DFT results

| formula | symmetry | system | functional | remark | result |
|---|---|---|---|---|---|
| hafnium germanate | Cmmm, orthorhombic | at 10 gigapascals | WC | - | calculated Eg 1.80 eV |
| Cu2 Ge1 S3 Te1 Zn1 | Cm, monoclinic | +4.5% [001]/[010] shear strain | GGA-PBEsol | - | lowest q = 0 optical phonon frequency ν_opt (minus sign if imaginary) 66.78 cm⁻¹ |
| Al1 Ga3 P2 Sb2 | P3m1, trigonal | uniaxial strain ∥ [11-20]: +1% | PET-OMat-S (machine-learned potential) | - | elastic strain energy 0.577 meV per atom; σ (uniaxial, tension positive) 0.749 GPa |
| Lu2TaBiO8 | C2 | - | GGA-PBEsol | - | static dielectric constant 25.9 |
| Al2 Ga5 P3 Sb4 | R3m, rhombohedral | biaxially strained by +1.5% in the (0001) plane | r²SCAN | without LO-TO splitting | highest phonon wavenumber at q = 0 (without LO–TO splitting) 435 cm⁻¹ |
| Zr4AgZn3 | P4/mmm | - | r2SCAN+SOC | - | mean density of states in a window of roughly ±0.2 eV centred on EF 0.502 states/eV per atom |
| InGaS2 | C2/c | - | GGA-PBEsol | without LO-TO splitting | highest phonon wavenumber at q = 0 (without LO–TO splitting) 376 cm⁻¹ |
| Ca2AuMg intermetallic | P4/mmm, tetragonal | same cell size and shape as Ca2AuAg | DFT-LDA | - | calculated Eg 0.00 eV |
| strontium yttrium sulfide Sr2YS3 | P-3m1, trigonal | - | DFT-LDA | - | mean atomic volume 23.3 Å³ per atom |
| IrGa intermetallic | Pnma, orthorhombic | - | r²SCAN | - | calculated density 14.40 g cm⁻³; nearest-neighbor distance averaged over all atoms 2.521 Å; lattice parameter a 5.394 Å; b-axis lattice constant 4.026 Å; lattice constant c 5.562 Å; ⟨d⟩ from the Ga site to its 6 NNs 2.577 Å |
| TaNi6Cd intermetallic | P4/mmm, tetragonal | - | GGA-PBEsol | without LO-TO splitting | highest phonon wavenumber at q = 0 (without LO–TO splitting) 261 cm⁻¹ |
| Rb2HfIBr5 | I4mm | - | r2SCAN+D3(BJ) | - | calculated min. direct gap 3.046 eV |